ωB97M-V//ωB97X-D3(BJ) predicts that the gas-phase dissociation TaF4(OSiMe3)⁻ → TaF4 + OSiMe3⁻ (remark: not checked against measurements) has an energy of dissociation at 0 K of 3.35 eV.

ωB97M-V//ωB97X-D3(BJ) gives the gas-phase dissociation Mo(OMe)3⁺ → Mo(OMe)2 + OCH3⁺ (rearranged) (remark: not checked against measurements; a ground state's spin is unsure) an energy of dissociation at 0 K of 4.58 eV.